Calculated properties

Q: What does HSE06 on r2SCAN geometries give for GaN (P63mc) with Sn on 6.25% of the Ga sites (2.7×10²¹ cm⁻³) (periodic array of neutral dopants, at the undoped r2SCAN lattice, no spin-orbit coupling) (remark: not checked against measurements)?
A: The E$_{V}$(doped) − E$_{V}$(undoped) with the host cores aligned is -0.084 eV, the unfolded weight at the valence band edge E$_{v}$ is 97 %, the Sn character of the VBM is 0.8 %, the doping-induced conduction band edge shift (aligned at the host cores) is -0.552 eV, the CBM spectral weight is 94 % and the CBM weight on Sn is 8.4 %.

Task: estimate the optB88-vdW on rev-vdW-DF2 geometries result for an ordered monolayer of the phosphonic acid C6H7O3P (R-PO(OH)2 → RPO3H* + ½ H2, R = phenyl) on bare (100) surface of TiN (4.48 molecules per nm², 2 per cell) (remark: not checked against measurements).
Answer: reaction energy per molecule relative to the uncoated surface and gas-phase molecules (negative = favorable) -3.60 eV

Task: estimate the ωB97X-D3(BJ) result for gaseous furan.
Answer: carbon–hydrogen bond length 1.079 Å, minimum C-C bond length 1.353 Å, length of the longest carbon–carbon bond 1.437 Å and carbon–oxygen bond length 1.359 Å

Task: estimate the RPBE//rev-vdW-DF2 result for the reaction CH2C* → CH2* + C* on Si-terminated TiSi(210) (axes b < c < a) (remark: not checked against measurements; the surface itself rearranges).
Answer: ΔE$_{rxn}$ (species adsorbed separately) 0.83 eV

Task: estimate the ωB97M-V/SMD//B3LYP-D4 result for the fourth transition state in the aqueous cleavage of the Si-O bond of Si(OH)F2-OSiH3 (a cluster model of SiO2) by acid hydrolysis with H3O⁺ (3 further explicit waters, etchant at 1 mol/L, associative path; at this point: Si-O breaks and H transfer).
Answer: Wiberg bond index (WBI) for the Si-O bond to the departing group 0.16, IAO atomic charge at the Si centre 2.04 e and leaving O atom charge (IAO) -0.88 e

Task: estimate the r2SCAN+rVV10 result for wurtzite ZnO ((0001) film at +1% biaxial strain, uniform polarization reversal through the layered hexagonal structure) (remark: not checked against measurements).
Answer: polarisation switching barrier 197.8 meV per formula unit

Q: What does r2SCAN on r2SCAN+rVV10 geometries give for a C atom (bonded to 3 H and C) of intact adsorbed acetic acid on clean (110) surface of InP (coverage 0.68 per nm²)?
A: The initial-state Bader charge of C (no core hole) is 0.00 e, the net Bader charge of the core-ionized carbon atom, core-hole charge included is -1.14 e and the adsorbate Bader electron gain in the core-hole state (overstates charge transfer) is 0.16.

Task: estimate the PBE0-D3(BJ)//ωB97X-D3(BJ) result for the S⁻ + Ta channel in DEA to gaseous TaS (remark: not checked against measurements; includes a large, rough spin-orbit shift; a ground state's spin is unsure; an atom's spin-orbit lowering may be too small).
Answer: thermodynamic energy threshold E$_{thr}$ at 0 K 3.37 eV

Q: What does r2SCAN-D4/SMD//B3LYP-D4 with 12 explicit outer waters give for the ligand substitution [Ni(NO$_{3}$)(H$_{2}$O)$_{5}$]⁺ + NO$_{3}$⁻ → [Ni(NO$_{3}$)$_{2}$(H$_{2}$O)$_{4}$] + H$_{2}$O in aqueous solution (ligand, in any protonation state: nitrate) (remark: the same calculation in ωB97M-V/SMD missed its lab check; the method's mean absolute error on like measurements is 1.9 log units)?
A: The log10 of the stability constant at 25 °C is 2.0.

Task: estimate the r2SCAN+rVV10 result for PCl$_{3}$ on mono-H-terminated Si(100)-(2×1), both dimer atoms carrying one H each (coverage 0.85 per nm², intact) (remark: at best metastable, as a reacted form is lower in r2SCAN+rVV10).
Answer: net Bader charge of the adsorbate -0.02 e and adsorption-induced change in vacuum level, ΔE$_{vac}$ 0.17 eV

Task: estimate the ωB97M-V//ωB97X-D3(BJ) result for the gas-phase dissociation i-C3F7CN⁺ (much stretched) → CF3CFCN⁺ + CF3 (parent molecule: heptafluoroisobutyronitrile) (remark: not checked against measurements; DFT may falsely share the charge between the ion's pieces).
Answer: D(0 K) 1.33 eV

Task: estimate the harmonic transition-state theory on rev-vdW-DF2 result for the loss of one Cl atom from adsorbed MoCl$_{4}$ to the Mo(110) surface, leaving MoCl$_{3}$* and Cl*, at an oxygen precoverage of 10.7 atoms per nm² (1.12 nm² cell) (remark: this method missed its lab check on clean surfaces' barriers; it may split as it lands; a ligand has nearly left the adsorbed molecule; the layer has a lower arrangement that the search missed; may be too fast, as any rise to the separated fragments isn't counted).
Answer: log10(k$_{1}$/s⁻¹), forward step, T = 200 °C 12.0, log10(k$_{1}$/s⁻¹), forward step, T = 300 °C 12.1 and log10(k$_{1}$/s⁻¹), forward step, T = 400 °C 12.1

Q: What does HSE06+rVV10 on r2SCAN+rVV10 geometries give for single Mo atom on freestanding InSe monolayer with one Se vacancy in the top Se layer (where it lands from above, in a periodic sheet of 63 atoms)?
A: The HOMO energy relative to the vacuum level on the atom's side is -5.65 eV and the ε$_{LUMO}$ relative to E$_{vac}$ on the atom's side is -4.29 eV.

Task: estimate the TASK result for Hf-site Zn near the a-HfO$_{2}$/a-InGaZn$_{4}$O$_{7}$ interface (4.7 Å into the amorphous HfO2 from interface 1, at a site bonded to 7 O) (remark: one site in one model; shallow levels aren't counted; its depth differs with its charge).
Answer: thermodynamically stable charge state with E$_{F}$ at the valence band maximum of amorphous InGaZn$_{4}$O$_{7}$ 0.00 e and thermodynamically stable charge state for E$_{F}$ at the a-InGaZn$_{4}$O$_{7}$ CBM -2 e

Q: What does r2SCAN give for an O vacancy near the interface of amorphous HfO2 on amorphous InGaZnO4 (0.9 Å into the amorphous InGaZnO4 from interface 2, at a site bonded to 2 Ga + 1 Hf) (remark: one site in one model; one charge is only metastable; a nearby site is lower; a lower state of another sort isn't counted; a lower structure may be missing; the same calculation in HSE06 missed its lab check)?
A: The (+2/0) charge transition level above the a-InGaZnO$_{4}$ VBM is 2.66 eV.

Task: estimate the r2SCAN + spin-orbit coupling result for CaPtSb (Pnma) (r2SCAN structure, axes b < a < c).
Answer: G/A (ballistic) across (001) 0.296 ×10¹⁵ S/m², G/A (ballistic) across (100) 0.284 ×10¹⁵ S/m², G/A (ballistic) across (010) 0.500 ×10¹⁵ S/m², G/A (ballistic) across (110) 0.443 ×10¹⁵ S/m², G/A (ballistic) across (101) 0.293 ×10¹⁵ S/m² and G/A (ballistic) across (011) 0.457 ×10¹⁵ S/m²

Task: estimate the r2SCAN result for an In atom (bonded to 5 O; 3.29 Å from the defect) at interstitial H (charge -1; as a hydroxyl; nearest metals Zn at 2.4 Å, Zn at 2.5 Å, Ga at 2.5 Å, Zn at 2.9 Å and Zn at 3.1 Å) in melt-quenched amorphous InGaZnO$_{4}$ (quench rate 270 K/ps) (remark: not checked against measurements; a learned potential made the glass; metals trap two of the electrons, and in HSE06 such forms are almost never as stable as charge +1; without the cell's charged background, about 0.2 eV higher per unit of positive charge; with the core hole its sign may differ).
Answer: In 1s BE shift (initial state only) vs. mean In BE of the defect-free film -0.19 eV and initial-state In 1s core-level binding energy shift relative to the same atom in the defect-free structure 0.05 eV

Q: What does r2SCAN+rVV10 give for an unsupported (110) nanosheet comprising 8 cationic layers of m-ZrO$_{2}$ (P21/c) (with 3 × (O replaced by NH) on each face per 39 Å² cell) (remark: not checked against measurements)?
A: The mean surface M–(μ_3-NH) distance is 2.23 Å, the ⟨q$_{Bader}$⟩ of μ_3-NH at the surface is -1.22 e, the mean surface M–(μ_2-NH$_{2}$) distance is 2.33 Å, the ⟨q$_{Bader}$⟩ of μ_2-NH$_{2}$ at the surface is -0.66 e, the avg. bond length of surface O (CN = 3) is 2.14 Å and the average Bader charge of 3-fold coordinated surface O is -1.34 e.

Task: estimate the r2SCAN ΔSCF result for the O atom (of those within 4 Å) whose 1s level changes most at interstitial H (charge -1) in amorphous oxide of In and Zn in the atomic ratio 5:1 (remark: not checked against measurements; a learned potential made the glass; some sites include a lasting rearrangement of the glass; most sites probably have a lower form).
Answer: dispersion (1 s.d.) of oxygen 1s core-level shifts among 8 sites 0.29 eV

Task: estimate the PBEsol result for a single Ru adatom on Ru(0001) with Ag in a quarter of its top layer (remark: the added element's arrangement is assumed).
Answer: adatom–Ru bond length (shortest) at the most stable site 2.35 Å, elevation above the unadsorbed surface's outermost atom at the energetically lowest site 1.24 Å, net Bader charge at the lowest-energy adsorption site -0.04 e and size of the adatom's Hirshfeld spin moment at its lowest-energy binding site 0.00 μB

Task: estimate the LAK on r2SCAN geometries result for an O atom (bonded to 4 In at 2.13 to 2.25 Å) in In-Ga-Zn oxide (amorphous, 10:1:1 metal atomic ratio) (defect-free, quenched sample 1) (remark: such values missed their lab check; a learned potential made the glass; the sign means little, as η is near 1).
Answer: ¹⁷O QCC (C_Q) 2.40 MHz

Task: estimate the r2SCAN+rVV10 result for a surface Al atom (bonded to 6 Ni and 4 Al, and to Cl of the adsorbate; 0.1 Å below the adsorbate-free surface's top heavy atom; one of 3 alike) beside reacted WCl6 (split into Cl4W (on Al and Ni) and 2 × Cl (on Al and Ni)) on clean (110) surface of NiAl (coverage 1.08 per nm²) (remark: other products may be lower).
Answer: shortest Al–Ni bond length 2.41 Å, longest Al–Ni bond length 2.64 Å, Al-Al bond length (min) 2.79 Å, length of the longest aluminum–aluminum bond 2.96 Å and surface–adsorbate Al–Cl bond length 2.30 Å

Task: estimate the r2SCAN + Landauer transport result for manganese at the Σ5 [001](310) symmetrical tilt grain boundary in fcc rhodium (substituting for Rh, 1.09 solute atoms per nm²) (remark: this method missed its lab check on pure metals' clean boundaries; what a magnetic solute adds depends strongly on the functional; may not be converged).
Answer: specific resistance for spin-up electrons 1.05 fΩ m² and spin-down channel area-specific resistance 1.03 fΩ m²

Task: estimate the r2SCAN+rVV10 result for the band of the antisymmetric Hf-N stretch of N bonded to two C and Hf (mixed with the rock of CH3 bonded to N; one mode per cell) at the reacting site after the step Ge-H* + Hf(NEtMe)4 → Ge-Hf(NEtMe)3* + HNEtMe on Ge(100)-(2×1), with one H on each dimer atom (1.3 nm² cell) (remark: the product may have lower forms).
Answer: ν̃_harm 517 1/cm and harmonic freq. (deuterated, H → D) 465 1/cm